[DFT-r2SCAN] regular Si-Si bond with added NH near the interface of nitrided SiO2 on Si(001), 1.2 Å into the Si from interface 1 (remark: one site in one model; this method missed its lab check): N-H bond length (charge state 0) = 1.020 Å, harmonic N-H stretch wavenumber (charge state 0) = 3440 cm-1, anharmonic N-H stretch wavenumber (charge state 0) = 3290 cm-1, harmonic N-D stretch wavenumber (charge state 0) = 2514 cm-1, anharmonic N-D stretch wavenumber (charge state 0) = 2433 cm-1
[ωB97X-D3(BJ)] gaseous 4-MeOC6H4NH2, name: 4-methoxyaniline: N-H bond length = 1.009 Å, N-C bond length = 1.408 Å, shortest C-C bond length = 1.389 Å, longest C-C bond length = 1.405 Å, shortest C-H bond length = 1.093 Å, longest C-H bond length = 1.105 Å
[DFT-r2SCAN] Si₄O₅N₂/Si(001), Si dangling bond (backed by three Si, a model of the Pb1 centre) with added NH2 near the interface, 1.1 Å into the Si from interface 2 (remark: one site in one model; this method missed its lab check): N-H bond length (charge state 0) = 1.005 Å, harmonic N-H stretch wavenumber (charge state 0) = 3633 cm-1, anharmonic N-H stretch wavenumber (charge state 0) = 3490 cm-1, harmonic N-D stretch wavenumber (charge state 0) = 2654 cm-1, anharmonic N-D stretch wavenumber (charge state 0) = 2577 cm-1
[DFT-r2SCAN] Si dangling bond (backed by three C) with added NH2 near the interface of SiO2 on the polar faces of 4H-SiC, 0.8 Å into the 4H-SiC from interface 1, the Si face, (0001), of 4H-SiC against SiO2 (remark: one site in one model; the passivant also bonds to other atoms; this method missed its lab check): N-H bond length (charge state 0) = 1.014 Å, harmonic N-H stretch wavenumber (charge state 0) = 3516 cm-1, anharmonic N-H stretch wavenumber (charge state 0) = 3372 cm-1, harmonic N-D stretch wavenumber (charge state 0) = 2569 cm-1, anharmonic N-D stretch wavenumber (charge state 0) = 2492 cm-1
[DFT-r2SCAN] O vacancy with added NH near the interface of amorphous Al2O3 on bixbyite In2O3(001), 0.0 Å into the bixbyite In2O3 from interface 1 (remark: one site in one model; this method missed its lab check): N-H bond length (charge state 0) = 1.018 Å, harmonic N-H stretch wavenumber (charge state 0) = 3467 cm-1, anharmonic N-H stretch wavenumber (charge state 0) = 3313 cm-1, harmonic N-D stretch wavenumber (charge state 0) = 2534 cm-1, anharmonic N-D stretch wavenumber (charge state 0) = 2451 cm-1
[DFT-r2SCAN] an N dangling bond (backed by two Si) with added H near the interface of SiO2 on Si3N4, 0.4 Å into the amorphous Si3N4 from interface 1 (remark: one site in one model; this method missed its lab check): N-H bond length (charge state 0) = 1.016 Å, harmonic N-H stretch wavenumber (charge state 0) = 3497 cm-1, anharmonic N-H stretch wavenumber (charge state 0) = 3352 cm-1, harmonic N-D stretch wavenumber (charge state 0) = 2555 cm-1, anharmonic N-D stretch wavenumber (charge state 0) = 2478 cm-1
[ωB97X-D3(BJ)] gaseous Hguan, name: N,N'-diisopropyl-N'',N''-dimethylguanidine: N-H bond length = 1.009 Å
[DFT-r2SCAN] an O vacancy with added NH near the interface of amorphous SiO2 on amorphous InGaZnO4, 1.2 Å into the amorphous InGaZnO4 from interface 2 (remark: one site in one model; this method missed its lab check): N-H bond length (charge state 0) = 1.024 Å, harmonic N-H stretch wavenumber (charge state 0) = 3378 cm-1, anharmonic N-H stretch wavenumber (charge state 0) = 3217 cm-1, harmonic N-D stretch wavenumber (charge state 0) = 2468 cm-1, anharmonic N-D stretch wavenumber (charge state 0) = 2382 cm-1
[DFT-r2SCAN] dangling bond on twofold Si-coordinated N with H added near the Si₃N₄/Si(001) interface, 0.4 Å into the amorphous Si3N4 from interface 1 (remark: one site in one model; this method missed its lab check): N-H bond length (charge state 0) = 1.014 Å, harmonic N-H stretch wavenumber (charge state 0) = 3489 cm-1, anharmonic N-H stretch wavenumber (charge state 0) = 3329 cm-1, harmonic N-D stretch wavenumber (charge state 0) = 2549 cm-1, anharmonic N-D stretch wavenumber (charge state 0) = 2463 cm-1